At the ωB97X-D3(BJ) level, gaseous SnCl4(OMe2) (name: tetrachloro(dimethyl ether)tin) shows a shortest Sn-Cl distance (center to ligand) of 2.293 Å, a longest Sn-Cl distance (center to ligand) of 2.314 Å, a Sn-O distance of 2.447 Å, a smallest Cl-Sn-Cl angle of 98 degrees, a largest Cl-Sn-Cl angle of 119 degrees and a smallest Cl-Sn-O angle of 79 degrees.